Pt₇Al (Fm3̄m, #225) (at p = 4 GPa) was studied in DFT (PBEsol) (remark: doubtful), where its density of states within about 0.2 eV of the Fermi energy equals 1.043 states/eV per atom. YSc2AlN4 (C2/m) was studied in SCAN, where its theoretical band gap equals 0.76 eV. Within r²SCAN+D3(BJ), rhombohedral antimony telluride (R3̄m, #166) (+3.38% shear deformation between [11̄00] and [0001]) is found to have a theoretical band gap of 0.28 eV. In experiments on unstrained Sb2Te3 (rhombohedral, R-3m), the band gap is 0.3 eV. tetragonal trinickel phosphide (+2.4% uniaxial deformation along [001]) was studied in r2SCAN meta-GGA, where its density of states within about 0.4 eV of the Fermi energy equals 0.614 states/eV per atom, its energy relative to the unstrained structure equals 2.499 meV atom⁻¹ and its σ_uniaxial (tensile > 0) equals 3.285 GPa. bunsenite (nickel oxide) (under biaxial strain of +1.6% in the (001) plane) was studied in DFT-LDA (remark: not the ground state), where its total magnetic moment per atom equals 0.00 Bohr magnetons per atom. GdY₂Ag₃In₃ (Amm2, #38) was studied in DFT (PBEsol), where its total magnetic moment per atom equals 0.79 Bohr magnetons per atom. Within SCAN, TiPtPb (F4̄3m, #216) is found to have an atomic volume of 20.2 A^3/atom. Within DFT (PBEsol), GeFe2O4 (Fd-3m) (-1% biaxial strain in the (111) plane) is found to have a total magnetic moment per atom of 1.14 Bohr magnetons per atom. Within MACE-MPA-0 (machine-learned potential), Sc4HfCd5 (P4/mmm) is found to have an atomic volume of 22.1 A^3/atom. BaAl₂ZrO₆ (P4/mmm, #123) was studied in r2SCAN meta-GGA, where its me* equals 0.65 mₑ. Within HSE06 hybrid DFT, GdSb₂O₄Cl (P4/mmm, #123) is found to have a maximum site-projected spin moment of 6.839 μ_B. Within PBE0@PBE, Ga₂AlP₃ (Cm, #8) (under biaxial strain of +1% in the (010) plane) is found to have a theoretical direct band gap of 2.940 eV.